[r2SCAN+rVV10] AgCdCs4SbSn (space group #8): density = 4.82 g/cm³, energy above competing phases = 24 meV/atom, cohesive energy = 2.13 eV/atom
[r2SCAN+rVV10] Rb2SnBr2F2 (space group Pnma): density = 4.00 g/cm³, cohesive energy = 3.59 eV/atom
[r²SCAN] CsK3ZnO3 (cesium potassium zinc oxide) (space group #9): density = 3.48 g/cm³, cohesive energy = 3.00 eV/atom
[r²SCAN] monoclinic P4Ru: density = 4.82 g/cm³, energy above competing phases = 17 meV/atom, cohesive energy = 4.48 eV/atom [measured: density = 4.86 g/cm³ (r (CdP4 type), 298 K, X-ray density)]
[rev-vdW-DF2] ZrMo6O20 (zirconium molybdenum oxide) (space group #5): density = 4.22 g/cm³
[r²SCAN] AlF4H2KNaRb (space group #131): density = 3.07 g/cm³, energy above competing phases = 17 meV/atom, cohesive energy = 3.85 eV/atom
[r²SCAN] Hf3Si2 (hafnium silicide) (space group #127): density = 10.95 g/cm³, energy above competing phases = -21 meV/atom, cohesive energy = 6.53 eV/atom, states at Fermi level = 0.64 per eV per atom [measured: density = 10.92 g/cm³ (U3Si2 type)]
[r²SCAN] TlCuHfS3 (thallium copper hafnium sulfide) (space group #62): density = 6.74 g/cm³, energy above competing phases = 10 meV/atom, cohesive energy = 4.70 eV/atom